V9Ir in C2/m was studied in PBEsol, where its formation enthalpy equals -0.23 eV per atom. The (001) face of TiO₂ in Pnma (13.6 Å film) was studied in Buckingham (force field), where its surface energy σ equals 0.73 J/m2. When TiO2 (rutile, P42/mnm) is measured, the mean surface energy is 2.2 J/m² (anhydrous surface). Within HSEsol, the (110) face of ZrTiPdIn in P4mm (6.4 Å film) is found to have a WF of 4.17 eV. A sheet of AlPSe3 in R3 (4 layers) was studied in HSE06+D3(BJ) (remark: doubtful), where its conduction band minimum below the vacuum level equals 3.57 eV. Within rVV10, NbSe₂IBr in P1̄ is found to have a bulk modulus B of 27 GPa. CrRu₅ in Amm2 was studied in v2-sregTM, where its N(E) within ~0.4 eV of E_F equals 0.959 states/eV per atom. Within PET-MAD-S 1.6 (machine-learned potential), GaMgBi₂ in P4/mmm is found to have a V/N of 26.1 A^3/atom. Within r2SCAN, Ba₂Pd₄ZnAs₃ in P4̄m2 is found to have a cell length a of 4.526 Å and a c of 10.21 Å. Within r2SCAN, a neutral vacant Al site (site 2 of 4) in In₂Al₄P₅Sb in Cm (36-atom cell, from the pure elements) is found to have an E_form of 4.48 eV. Within HISS, a 2D sheet of Ti₂PSe₂ in R3̄m (3 layers) (remark: doubtful) is found to have a WF of 5.43 eV. Within r2SCAN, the (101̄0) face of α-UO₃ in P3̄m1 (19.5 Å film) is found to have a conduction band minimum below the vacuum level of 5.73 eV. The (0001) face of Mg₄Rh₂Ag₃ in P3̄m1 (8.4 Å film) was studied in r2SCAN+rVV10, where its N(E) within ~0.2 eV of E_F equals 0.349 states/eV per atom.